Within N12, P1 S2 Y3 (C2/m, no. 12) is found to have a D(E) averaged from about 0.4 eV below to about 0.4 eV above E_F of 0.367 states/eV per atom.
Within PBEsol, a neutral O vacancy in Ra2YMoO6 (Fm-3m) (30-atom cell) is found to have a D(E) averaged from about 0.4 eV below to about 0.4 eV above E_F of 0.489 states/eV per atom.